## LaRhCuZn in P2/m
r2SCAN+rVV10 results
volume per atom: 18.0 Å³ per atom

## rhombohedral ZrTa2C2 in R-3m, No. 166, treated as non-magnetic
DFT (r2SCAN) results
volume per atom: 13.5 Å³ per atom

## triclinic Sc2MoO5 in P1, No. 1
DFT (r2SCAN) results
volume per atom: 11.6 Å³ per atom

## orthorhombic GeSi2N4 in Pnma, No. 62
DFT (r2SCAN) results
volume per atom: 10.6 Å³ per atom

## tetragonal Cr2SnBi4 in P4/mbm, No. 127
r2SCAN+rVV10 results
volume per atom: 25.7 Å³ per atom

## rhombohedral GaAlAsP in R3m, No. 160
DFT (r2SCAN) results
volume per atom: 21.6 Å³ per atom

## monoclinic Li3WO4(OH) in Cc, No. 9
DFT (r2SCAN) results
volume per atom: 9.4 Å³ per atom

## Rb4AuInSn3 in Cc
DFT (r2SCAN) results
volume per atom: 39.7 Å³ per atom

## MgMn2Rh2P4 in Cmcm
r2SCAN+rVV10 results
volume per atom: 15.1 Å³ per atom

## hexagonal MnCo3Ni3B3 in P63mc, No. 186
DFT (r2SCAN) results
volume per atom: 9.3 Å³ per atom

## monoclinic ScGe3As5 in C2/m, No. 12
r2SCAN+rVV10 results
volume per atom: 23.2 Å³ per atom

## CuPt-ordered In2SbAs
r2SCAN+rVV10 results
volume per atom: 31.4 Å³ per atom